monoclinic Pr2Co2Al intermetallic (C2/c, monoclinic), (100) slab | r2SCAN | surface energy σ: 1.08 J/m^2
Be3PoTe2 (P3m1), temperature: 300 | Boltzmann equation in PET-MAD, on a structure that the potential relaxed and DFT didn't | mean lattice thermal conductivity κ_L at room temperature (BTE, machine learning potential): 39.00 W/(m·K) | lattice thermal conductivity along the most conductive direction at room temperature from the Boltzmann transport equation with a machine-learned potential: 44.45 W/(m·K) | lowest directional lattice thermal conductivity at room temperature from the Boltzmann transport equation with a machine-learning interatomic potential: 28.09 W/(m·K) | κ_ph anisotropy ratio (max/min, 300 K, MLFF + BTE): 1.58 | Tr(κ_L)/3 of the isotope-pure crystal at room temperature from the phonon Boltzmann equation with an ML interatomic potential: 49.28 W/(m·K) | average phonon broadening relative to mode frequency at room temperature from the BTE with a machine-learning force field: 0.40 %
orthorhombic YB2C2 (Pbam, orthorhombic) | r2SCAN | r2SCAN resistivity of a square wire of width 8 nm at room temperature, including any spin-orbit correction: 28.0 μΩ·cm | electron transport relaxation time τ_tr at room temperature (Drude model, r2SCAN, incl. any SOC correction): 15.5 fs | ρ_ph(77 K) from Ziman's formula (r2SCAN, with any SOC correction): 1.41 μΩ·cm | r²SCAN intraband plasma frequency with spin-orbit coupling correction, if any: 4.29 eV | temperature coefficient of the phonon-limited resistivity at room temperature (r2SCAN, with any spin-orbit correction): 0.493 % per K | resistivity anisotropy ρ_max/ρ_min (r2SCAN, with any spin-orbit correction): 1.44
tetragonal FeTe (iron telluride) (I-4m2, tetragonal) | HSE06 | theoretical bandgap energy: 2.19 eV
marcasite-type RuAs2 | r2SCAN | B_0: 163 GPa
tetragonal ZnBe4Te5 (zinc beryllium telluride) (I-4m2, tetragonal), temperature: 300 | Boltzmann equation in PET-MAD, on a structure that the potential relaxed and DFT didn't | relative coherence contribution to the lattice thermal conductivity at room temperature (BTE, machine-learned potential): 0.52 % | Γ_4ph/Γ_total of heat-carrying modes (300 K, BTE, ML potential): 8.9 % | MFP below which phonons contribute 50% of κ_lat at room temperature (ML potential, BTE): 125.4 nm | κ_ph(300 K) along a from Boltzmann transport with a machine-learned force field: 31.93 W/(m·K) | BTE-calculated LTC along the b axis at room temperature using a machine-learning force field (MLFF): 31.93 W/(m·K) | MLIP-based BTE lattice thermal conductivity along c at room temperature: 17.59 W/(m·K)
K8Bi3Ta5O24 (R3m), start: r²SCAN, carriers: electrons | G0W0@r2SCAN | G₀W₀ conduction-band effective mass in the light-mass direction: 0.29 m₀ | G0W0 electron effective mass along the heaviest direction: 0.30 m₀ | assured electron DOS mass m_de from one-shot GW: 0.46 m₀ | G0W0 Fermi surface complexity factor for electrons: 1.9 | assured Fermi surface complexity factor for electrons from G0W0: 1.9
orthorhombic Cu2MgO4 (copper magnesium oxide) (Pca2_1, orthorhombic) | r2SCAN | volume per atom: 10.0 A^3/atom